Computed values

According to HSE06 on r²SCAN+rVV10 geometries, tetragonal (P42/nmc) HfO2 co-doped with 12.5 at.% Sc and 6.25 at.% W (cation basis) (unstressed, disorder represented by a single Hf26Sc4W2O64 quasirandom cell) (remark: not checked against measurements; the tetragonal cell is distorted, and is tetragonal only on average) has a computed Eg (counting any defect levels) of 4.44 eV.